DFT results

* CH3C* → CH2C* + H* on Ni(111): optB88-vdW//rev-vdW-DF2 (remark: not checked against measurements) reaction energy with each species adsorbed separately 0.28 eV
* In-Ga-Zn oxide (amorphous, 4:2:3 metal atomic ratio), Ga atom (neighbours O at 1.84, 1.85, 1.90 and 1.90 Å; nearest metal In at 3.07 Å), undefected host, quenched structure no. 3: HSE06 ΔSCF on r2SCAN geometries (remark: not checked against measurements; a learned potential made the glass) ΔE_B(Ga 2p) with respect to the pristine-film Ga average -0.07 eV
* cleavage of hydrogen from surface-bound CH3CH2CH3, with CH3CHCH3 and H both staying adsorbed, on NiSi2(111) terminated by silicon: r2SCAN+rVV10//rev-vdW-DF2 (remark: the same calculation in rev-vdW-DF2 missed its lab check) forward activation barrier from the adsorbed reactant 1.42 eV, transition-state energy relative to the gas-phase reactant 1.13 eV
* diamond cubic Si (Fd-3m), W on Si's site, neutral, 2 unpaired electrons, 1e20 defects/cm³: PBEsol (partly with r2SCAN force constants) + T-matrix and Boltzmann transport (remark: the same calculation in r2SCAN missed its lab check; leaves out scattering by the defect's spin or reorientation; from a small supercell, whose images affect the defect strongly) κ_L reduction at room temperature 65 %, defect contribution to the thermal resistivity at room temperature 14 m K/kW
* cleavage of the Si–N bond by aqueous OH⁻ in the Si(NH2)3-NHCH3 cluster model of SiCN, 3 extra explicit H2O, [etchant] = 1 M, associative pathway: ωB97M-V/SMD//B3LYP-D4 (remark: this method missed its lab check; ωB97M-V's Si-N barriers are far below those from measured etch rates) gas-phase electronic term ΔE‡_gas of the Gibbs energy of activation at 25 °C -28.6 kJ/mol, continuum solvation contribution to the Gibbs energy of activation at 25 °C 30.2 kJ/mol, ΔZPE‡ at 25 °C 14.8 kJ/mol, thermal enthalpy part of the Gibbs energy barrier at 25 °C -5.2 kJ/mol, −TΔS‡ at 25 °C 64.0 kJ/mol
* C (Fd-3m), in uniaxial strain normal to (110), lateral lattice held: r²SCAN (remark: past the first instability in r2SCAN) stored elastic energy at 21% elongation 575.8 meV/atom, stored elastic energy at 24% elongation 700.4 meV/atom, stored elastic energy at 27% elongation 824.7 meV/atom, stored elastic energy at 30% elongation 945.7 meV/atom
* vacuum-separated Hf0.5Zr0.5O2 (-111) slab containing 6 cation layers and constructed from the monoclinic structure (space group P21/c), Hf and Zr in alternate planes, bare, doped with 1 Ge for Hf per 44 Å² cell, dopants in the second cation layer: r2SCAN on r2SCAN+rVV10 geometries (remark: not checked against measurements) energy to incorporate germanium from rutile-structured GeO2 while expelling monoclinic HfO2 1.103 eV per Ge, Δ(E_vac,near − E_vac,far) on doping (faces near to and far from the dopants) -0.09 eV
* amorphous SiO2 with 4.1 OH/nm², tetrakis(dimethylamido)zirconium adsorbed on a full inhibitor layer of bis(dimethylamino)dimethylsilane (bound by SiMe2(NMe2)2 + H* → SiC4H12N* + C2H7N; 2.1 per nm²), less one molecule per cell,, surface cell area 1.45 nm², p = 10 Pa: transition-state theory on ωB97M-V//r2SCAN+rVV10 (remark: not checked against measurements; one patch of a glass that a learned potential made; the reference layer relaxed to a lower form; the slab has a lower form; with estimated vibrations) log10 of the equilibrium site occupancy (fraction of sites) by the intact molecule at 250 °C, neglecting reactions -7.3
* ferroelectric orthorhombic (Pca2_1) Hf0.5Zr0.5O2(001) sandwiched between RhAl(110) electrodes under short-circuit conditions, 8 cation planes thick, ordered alloy, CsCl-type RhAl strained to fit the film, abrupt single-domain model, polarization counted from cubic fluorite, polarized from bottom to top, with one O vacancy in the outermost layer at the bottom interface, one per 79 Å², neutral cell, planes counted from the interface that the polarization points away from: r2SCAN+rVV10 (remark: not checked against measurements) avg. cation Bader charge, cation plane no. 7 2.67 e, avg. cation Bader charge, cation plane no. 8 2.41 e
* unsupported (100) nanosheet comprising 3 cationic layers of orthorhombic Pca21-HfO2, polar axis along c, clean surfaces: r2SCAN+rVV10 (remark: this method missed its lab check; it may have no barrier to the lower form; only metastable) relative change in interlayer spacing from the bulk value for cation layers 1 and 2 (layer 1 at the surface, mean of the two faces) -2.6 %
* reaction H2SO4 + Si(OH)3(OSiF3) → SiF3(OS(O)2(OH)) + Si(OH)4 in aqueous solution, solutes in molecular (undissociated) form, 1 M in pure water, implicit solvation only: ωB97M-V/C-PCM//B3LYP-D4 (remark: checked against only a few measurements) change in Gibbs energy on reaction at 25 °C 48.7 kJ/mol
* amorphous InGaZnO4 with 6.9 OH/nm², inhibitor layer of aniline (bound by aniline + OH* → C6H6N* + H2O), A = 1.16 nm² per cell: r2SCAN+rVV10 (remark: this method missed its lab check on layers' densities and losses; one patch of a glass that a learned potential made; sensitive to the site; the slab has a lower form) mean reaction energy of the molecules added between 0 and 0.9 per nm² -0.31 eV, mean reaction energy of the molecules added between 0.9 and 1.7 per nm² -0.12 eV, mean reaction energy of the molecules added between 1.7 and 2.6 per nm² -0.08 eV, mean reaction energy of the molecules added between 2.6 and 3.4 per nm² 0.03 eV, mean reaction energy of the molecules added between 3.4 and 4.3 per nm² 0.30 eV, mean reaction energy of the molecules added between 4.3 and 5.2 per nm² 0.75 eV
* gaseous Ti(NEt2), name: (diethylamido)titanium: binary-encounter-Bethe (BEB) theory on Hartree-Fock orbitals with an ωB97M-V threshold (remark: not checked against measurements; its ionization threshold is unsure; Hartree-Fock's electronic state may differ from DFT's; a ground state's spin is unsure) total electron-impact ionization cross section at 8 eV 1.12 Å², total electron-impact ionization cross section at 10 eV 2.07 Å², total electron-impact ionization cross section at 12 eV 3.04 Å², total electron-impact ionization cross section at 15 eV 4.77 Å², total electron-impact ionization cross section at 20 eV 8.29 Å², total electron-impact ionization cross section at 30 eV 13.2 Å²
* ordered Hf0.5Zr0.5O2 (Pc), F–C complex (F(O)–C(O)), polar orthorhombic phase, Hf and Zr in alternate (001) planes, charge +1, on the O site with 2 Zr at 2.04 to 2.16 Å and 1 Hf at 2.13 Å and the O site with 2 Hf at 2.04 to 2.13 Å and 1 Zr at 2.17 Å: r²SCAN net atomic charge from Bader analysis for one O atom 3.1 Å from the center of the defect -1.33 e, net atomic charge from Bader analysis for one O atom 3.2 Å from the center of the defect -1.33 e, net atomic charge from Bader analysis for one O atom 3.3 Å from the center of the defect -1.32 e, net atomic charge from Bader analysis for one Hf atom 3.5 Å from the center of the defect 2.57 e, net atomic charge from Bader analysis for one Hf atom 3.7 Å from the center of the defect 2.65 e, mean Bader charge per atom for 2 O atoms lying 3.8 Å from the defect center -1.33 e
* N(CH3)2* → CH3NCH2* + H* on W(110): RPBE//rev-vdW-DF2 (remark: not checked against measurements) reaction energy with each species adsorbed separately -0.86 eV
* Rh(111) with adsorbed MoCl5 and no other surface species or termination layer, molecular adsorption, coverage 1.01 nm⁻²: rev-vdW-DF2 (remark: the same calculation in r2SCAN+rVV10 missed its lab check; the clean slab may have lower forms) energy of adsorption, negative when adsorption is favorable -4.40 eV
* gaseous ZnMe(OSiH3): PBE0-D3(BJ) interatomic distance between the central zinc atom and the carbon atom of the ligand 1.900 angstrom, interatomic distance between the central zinc atom and the oxygen atom of the ligand 1.759 angstrom, intrinsic atomic orbital charge on the central Zn 1.29 e, q(Zn) of the central atom from Bader analysis 1.01 e
* orthorhombic Pt3Si, crystal structure from r2SCAN, cell edges c, a, b in order of increasing length: HSE06 + Boltzmann transport with a constant relaxation time (remark: the same calculation in r2SCAN missed its lab check on Hall coefficients for a constant mean free path; a component's sign depends on the scattering that is assumed) ordinary Hall effect (OHE) coefficient in a weak a-axis magnetic field at 295 K (negative for electrons) 10.8 ×10⁻¹⁰ m³/C, weak-field ordinary Hall coefficient at 295 K with the magnetic field along the b axis -2.54 ×10⁻¹⁰ m³/C, ordinary Hall coefficient R_0 in the low-field limit (T = 295 K, H ∥ c, negative for electrons) 11.9 ×10⁻¹⁰ m³/C, orientation-averaged normal Hall coefficient at 295 K (low field, negative for n-type conduction) 6.74 ×10⁻¹⁰ m³/C
* N on O's site in amorphous In-Ga-Zn oxide (In:Ga:Zn = 1:1:2), at an O site originally bonded to Ga at 1.79 Å, Ga at 1.85 Å, Zn at 1.94 Å: HISS (remark: a learned potential made the glass; not checked against measurements, and a related check on crystals missed; a single hole may be bound too weakly; one site in one model) donor ionization energy (+1/0) 1.28 eV, E_c − ε(0/-1) 1.24 eV, ε(+1/0) − E_v 2.14 eV, acceptor ionization energy (0/-1) 2.18 eV
* a single Ru adatom on Ru(0001) with Bi in a quarter of its top layer: PBEsol (remark: the same calculation in r2SCAN+rVV10 missed its lab check on metal adatoms; the clean slab's structure differs between functionals; the added element's arrangement is assumed) adsorption energy relative to the free atom (negative = bound) -5.855 eV
* gaseous ZrCl4(OMe2)⁻, doublet, anion of: tetrachloro(dimethyl ether)zirconium: ωB97X-D3(BJ) net atomic charge of zirconium in the Hirshfeld scheme 0.33 e, minimum Hirshfeld charge on a single Cl atom -0.38 e, maximum Hirshfeld partial charge among the Cl atoms -0.34 e, Hirshfeld charge on the dimethyl ether ligand 0.06 e, Hirshfeld spin population ρ_spin(Zr) 0.79, lowest spin population on an individual chlorine atom from Hirshfeld analysis 0.05
* gas-phase dissociation SnMe3(SiCl3)⁻ → SnMe3 + SiCl3⁻: ωB97M-V//ωB97X-D3(BJ) (remark: not checked against measurements) D(0 K) 0.56 eV
* gas-phase dissociative ionization e⁻ + SiCpMe → SiMe + Cp⁺ + 2 e⁻: PBE0-D3(BJ)//ωB97X-D3(BJ) (remark: not checked against measurements) thermochemical threshold at 0 K 11.27 eV
* gas-phase reaction BMe2(NHEt) → BHMe2 + HN=CHMe: ωB97M-V//PBE0-D3(BJ) (remark: not checked against measurements) enthalpy change of the reaction at 298 K 225.0 kJ/mol, Gibbs free energy of reaction at 298 K and 1 bar 174 kJ/mol, Gibbs free energy of reaction at 500 K and 1 bar 138 kJ/mol, Gibbs free energy of reaction at 700 K and 1 bar 103 kJ/mol